Computed values

- hydrogenated amorphous silicon carbon nitride (SiCN:H) with 39 at.% H (model composition Si₃₆N₂₂C₂₈H₅₄), reaction Si-H + HF → Si-F + H2 of one molecule with one Si-H bond, at one 1.49 Å bond picked as typical, with the attacked Si bonded to 1 H and 3 C, and the leaving H to 1 Si, with the molecule beside it, before it reacts: r²SCAN+rVV10 (remark: the glass is a bond-switching model) Si–H distance for the scissile bond (attacked to departing atom) 1.49 Å, distance of the molecule's fluorine atom from the attacked silicon atom 3.73 Å, distance d(F–H) between the molecule's F and the H being transferred 0.96 Å, H···H separation (leaving atom to transferred atom) 3.34 Å
- gas-phase reaction GeH3(NEtMe) → GeH2(NEtMe) + H: PBE0-D3(BJ) Ge-L bond length in the reactant (L = leaving ligand, bound through H) 1.543 Å, total Wiberg-Mayer bond index to the leaving ligand 0.91, relaxed bond force constant k_relaxed for the bond that dissociates 249 N/m, Bader charge of the leaving ligand in the reactant -0.37 e, electronic dissociation energy to unrelaxed fragments 338 kJ mol⁻¹
- Ru(0001), with a full layer of H in fcc hollows, reacted Mo(NMe2)4 (turned into C8H25MoN4 (with H from the slab, on Ru)), coverage 0.99 per nm²: r²SCAN on r²SCAN+rVV10 geometries (remark: other products may be lower) work function with the adsorbate present 2.97 eV
- gas-phase dissociative ionization e⁻ + SeMe(SiH3) → SeMe⁺ + SiH3 + 2 e⁻: ωB97M-V//ωB97X-D3(BJ) (remark: not checked against measurements) thermodynamic threshold energy at 0 K 11.95 eV
- gas-phase reaction MoOCl2 → MoOCl + Cl: rev-vdW-DF2//PBE0-D3(BJ) ΔH_298K of reaction 441.8 kJ mol⁻¹
- aminated monoclinic HfO2(001), with 3.8 bridging NH2 and 3.8 bridging OH per nm², surface Hf atom (bonded to 6 O and N; 1.6 Å below the surface's top heavy atom; one of 4 alike): r²SCAN on r²SCAN+rVV10 geometries (remark: the surface is metastable, as it has a lower form) ground-state partial charge on Hf from Bader analysis 2.62 e, Bader atomic charge q(Hf) in the core-hole final state, hole charge counted 2.75 e
- Ir (space group Fm3̄m), suspended (111)-oriented film, 1.11 nm in thickness,, 5 atomic layers thick, top surface covered by an ordered hydrogen overlayer at 7.8 atoms nm⁻²: RPBE on rescaled r²SCAN geometries DOS at EF per conductor atom 1.09 states/(eV atom)
- unsupported 6-cation-layer slab model of the rutile (P42/mnm) SnO₂ (101) surface, surface peroxide formed by adding 1 O to each face of the 27 Å² cell: r²SCAN+rVV10 (remark: not checked against measurements) surface formation energy (mean of both faces, relative to the crystal and free O2 at 0 K) 2.37 J m⁻², total energy minus the energies of bulk rutile (P42/mnm) and isolated O₂ at 0 K 670.9 meV per cation, energy to add oxygen from O₂ to the adsorbate-free film as peroxide, per added atom (negative if downhill) 0.747 eV, absolute difference in E_vac between the top and bottom surfaces 0.00 eV, ionization potential change ΔI compared with the bare slab (bulk valence band top to vacuum level, both faces averaged) 0.86 eV
- α-cristobalite SiO2(101) with 4.9 single silanols per nm², reaction O-H* + NbF5 → O-NbF4* + HF (first ligand exchange), 1.63 nm² cell: HSE06-D3(BJ)//r²SCAN+rVV10 (remark: r2SCAN+rVV10 missed its lab check on barriers) ΔE‡ relative to the adsorbed reactants 0.68 eV, ΔE‡ relative to separated reactants -0.51 eV, reverse barrier from the adsorbed products 0.58 eV, overall barrier for reaction and desorption, taken as the largest uphill energy difference from any earlier to any later state 0.97 eV
- aqueous-phase reaction of H2O with SiH₂F-SiH₃ (Si cluster model) that breaks the Si-Si bond, microsolvated by 3 additional waters, in pure water, associative channel, not the lowest located: PBE0-D3(BJ)/SMD//B3LYP-D4 (remark: this method missed its lab check) activation free energy at 25 °C (largest rise from the reactants or any earlier minimum) 92.5 kJ mol⁻¹
- GaN(0001), with three Cl for every four top Ga atoms, surface Cl atom (bonded to Ga; 0.2 Å below the surface's top heavy atom; one of 3 alike): r²SCAN+rVV10 (remark: the slab has an unscreened polarization field) bond distance R(Cl–Ga) 2.29 Å
- bare (100) face of TiN, reaction CF3C2H4SH → C3H4F3S* + H* (by C-H scission, with the H going to the surface's N), cell footprint 1.16 nm², gas pressure set to 10 Pa: transition-state theory on optB88-vdW//r²SCAN+rVV10 (remark: r2SCAN+rVV10 missed its lab check on sticking probabilities; with estimated vibrations) lg(k/s⁻¹) for the reaction starting from the adsorbed state, 250 °C 4.9
- bare NiAl(110), surface Ni atom (bonded to 6 Al and 4 Ni, and to Al of the adsorbate; 0.2 Å below the adsorbate-free surface's top heavy atom) beside intact adsorbed AlMe2(OiPr), coverage 1.08 per nm²: RPBE ΔSCF on r²SCAN+rVV10 geometries (remark: its lab check passed, but had no case like this) Ni 2p3/2 XPS peak position on a Fermi-referenced binding-energy scale calibrated with one measured line 852.88 eV, Ni 2p3/2 chemical shift referenced to the substrate's own Ni 2p3/2 line 0.01 eV
- 4H-SiC (space group P6₃mc), Fe interstitial (Feᵢ), 4H polytype, charge +1, spin 3/2, about C3v symmetry, nucleus: Si with 4 C at 1.86 to 1.94 Å and 1 Fe at 2.48 Å, 2.48 Å from the atom with the most spin, mean of 3 alike: HSE integrated spin magnetization in the atom's Voronoi volume 0.003 electrons, spin-up minus spin-down s occupation in the atom's PAW sphere 0.001 electrons, integrated p spin density inside the atomic PAW sphere 0.004 electrons, atomic d spin population ρd (PAW sphere) -0.001 electrons
- melt-quenched amorphous InGaZnO₄ (quench rate 3 K/ps), O atom (bonded to 1 Ga and 3 Zn; 3.46 Å from the defect) at an O vacancy holding two H (charge +2; as one H on metal and a hydroxyl; the missing O was bonded to 2 In and 1 Zn; nearest metals In at 2.1 Å, Zn at 2.1 Å, In at 2.2 Å, Ga at 2.9 Å and Zn at 3.4 Å): r²SCAN (remark: not checked against measurements; a learned potential made the glass; without the cell's charged background, about 0.2 eV higher per unit of positive charge; with the core hole its sign may differ) initial-state O 1s core-level binding energy shift relative to the O average in the defect-free film 0.20 eV, ΔEB(O 1s, initial state) with respect to the same site in the defect-free cell -0.10 eV
- interstitial O atom at the 48.9° asymmetric Σ51 grain boundary (1 4̄ 0)/(1̄0 2̄ 7) of bcc Mo, stability rank 1 (of 121 sites, from the most stable down) by ML interatomic potential, 0.81 solute atoms per nm² of area: r²SCAN (remark: not checked against measurements) energy of segregation from the most favorable bulk Mo site (negative for exothermic segregation) -2.91 eV
- gas-phase dissociative ionization e⁻ + ZnMe2(NHMe2) → ZnMe(NHMe2)⁺ + CH3 + 2 e⁻: ωB97M-V//ωB97X-D3(BJ) (remark: not checked against measurements) thermodynamic threshold energy at 0 K 7.94 eV
- a-In-Ga-O (cation ratio In:Ga = 3:1), O atom (neighbours Ga at 1.90 Å (which has 5 O), In at 2.10 Å (5 O), In at 2.20 Å (6 O), In at 2.32 Å (6 O)), defect-free quenched configuration #3: r²SCAN (remark: not checked against measurements; a learned potential made the glass) initial-state O 1s core-level binding energy shift relative to the O average in the defect-free film 0.22 eV
- β-Si3N4(0001) with 6.0 NH2 and 6.0 NH per nm², reaction N-H* + N-SiH2Cl* → (N)2SiH2* + HCl (later ligand exchange; following N-H* + SiH2Cl2 → N-SiH2Cl* + HCl; the grafted Si is bonded to one NH of the surface), 1.50 nm² cell: rev-vdW-DF2//r²SCAN+rVV10 (remark: not checked against measurements; may be largely strain; other bonds change too) reaction energy including product desorption 1.82 eV, ΔE_rxn (adsorbed products, before desorption) 0.85 eV, desorption energy of the gaseous product 0.96 eV
- AlHCl2 adsorbed on Al-terminated Al3Ta(110): detailed balance with unit sticking on RPBE//rev-vdW-DF2 (remark: the same calculation in rev-vdW-DF2 missed its lab check on binding energies) log10 of the thermal desorption rate constant k_des in s⁻¹ at 200 °C 1.9, log10 of the thermal desorption rate constant k_des in s⁻¹ at 300 °C 4.5, log10 of the thermal desorption rate constant k_des in s⁻¹ at 400 °C 6.3
- isolated Cu⁰–Ge⁰ atom pair, ΔE = E_pair − ΣE_atom, lowest electronic state identified: scalar-relativistic r²SCAN (remark: not checked against measurements) V(r = 0.25 Å) 9544.0 eV, V(r = 0.3 Å) 6258.3 eV, V(r = 0.35 Å) 4196.0 eV, V(r = 0.4 Å) 2834.2 eV, V(r = 0.45 Å) 1984.9 eV, V(r = 0.5 Å) 1439.7 eV
- SiO₂/Si(110) interface, Si atom (bonded to 4 Si at 2.35 to 2.44 Å; 1.4 Å from the defect's centre; 0.8 Å into the Si from the interface) at an O vacancy (charge 0; 0.2 Å into the amorphous SiO2 from the interface) in a stack: r²SCAN ΔSCF on HSE06 geometries (remark: atoms' shifts narrowly missed their lab check; one small model of the interface; the frozen core made Si's shifts 12% too large in test molecules) Si 2p binding energy minus its mean over interior atoms of the silicon without the defect 0.06 eV
- V_O with added N near the a-Al₂O₃/a-InGaZn₄O₇ interface, 1.0 Å deep in a-InGaZn₄O₇, measured from interface 1: HSE (remark: one site in one model; this method missed its lab check) isotropic 14N hyperfine splitting constant of the atom bearing the most spin density, in the +3 charge state 23.6 MHz
- Mo/Si-terminated A15 Mo3Si(100) with a flat, clean surface, simulation cell covering 95 Å² of surface: r²SCAN outermost interlayer spacing change (+ expansion, − contraction) -28.2 %
- peroxide state of self-trapped holes (charge +2) in amorphous Ga-Zn oxide with cation ratio Ga:Zn = 1:5, charge +2, as a peroxide ion, with O bonded to Zn at 2.07 Å, Zn at 2.11 Å, Zn at 2.14 Å, and O bonded to Zn at 2.00 Å, Zn at 2.12 Å: r²SCAN (remark: a learned potential made the glass; the holes would rather be in the valence band) internuclear separation of the bonded O–O pair 1.517 Å, highest harmonic vibrational frequency of the defect atoms (host fixed) 773 1/cm, mean Bader atomic charge QB of the specified O atoms -0.70 e
- trivalent Si (one dangling bond, neighbors Ge, O and Si) near the interface between SiO₂ and (001)-oriented Si₀.₅Ge₀.₅ epitaxially strained to Si, d_int = 0.7 Å (in Si₀.₅Ge₀.₅, from interface #2): HSE (remark: one site in one model) total spin magnetisation in charge state 0 1 μB, shortest bond length of the Si atom, to O, charge state 0 1.634 Å, intrinsic atomic orbital charge, Si atom, q = 0 0.57 e, largest Hirshfeld atomic magnetic moment, on Si, in charge state 0 0.53 μB
- peroxide state of self-trapped holes (charge +2) in amorphous In-Ga oxide with cation ratio In:Ga = 1:2, on atoms at most a few Å from an O site at the VB maximum, starting bond distances to Ga/In/In = 1.95/2.14/2.23 Å: HSE06 (relaxed in HSE06) (remark: a learned potential made the glass; not checked against measurements, and a related check on crystals missed; one site in one model) effective two-electron correlation energy (U_eff) -0.50 eV
- attack by the O atom of aqueous NH₂OH on WO₃ (modeled by the WO₂(OH)-OWO₂OH cluster) with rupture of the W–O bond, +3 explicit H₂O, c(etchant) = 1 mol/L, metal first coordinates the entering group, alternative to the most favorable path found: ωB97M-V/SMD//B3LYP-D4 (remark: this method missed its lab check; the metal has fewer neighbors than in many solids, so may react far more easily than its film; the metal may hold too few waters; ωB97M-V's barriers on metals are below measured ones; forms with a further bridge, which can be much lower, were left out) activation free energy at 25 °C (largest rise from the reactants or any earlier minimum) 82.9 kJ mol⁻¹
- amorphous In-Ga-Zn-O (In:Ga:Zn = 2:1:1), O atom (bonded to 2 In, 1 Ga and 1 Zn at 1.94 to 2.22 Å), defect-free quenched configuration #1: r²SCAN with semicore states (remark: such values missed their lab check; a learned potential made the glass; the sign means little, as η is near 1) electric quadrupole coupling constant C_Q of the O-17 nucleus 2.17 MHz
- the gas-phase dissociation AsCl2(NEt2)⁺ → AsCl(NEt2)⁺ + Cl: ωB97M-V//ωB97X-D3(BJ) (remark: not checked against measurements; the ion is at best metastable) ΔE of dissociation at 0 K 1.74 eV
- splitting of surface-bound NbI into adsorbed niobium and iodine atoms on Si-terminated NbSi₂(101̄2): harmonic transition-state theory on optB88-vdW//rev-vdW-DF2 (remark: the same calculation in rev-vdW-DF2 missed its lab check on barriers) log10 of the forward rate coefficient in s⁻¹ at 200 °C 3.6, log10 of the forward rate coefficient in s⁻¹ at 300 °C 5.1, log10 of the forward rate coefficient in s⁻¹ at 400 °C 6.2
- Ti2AlN (space group P63/mmc), Ru on Ti's site: PBEsol on r²SCAN geometries (remark: not checked against measurements) heat of solution of ruthenium (references: bulk Ru and bulk Ti) 2.24 eV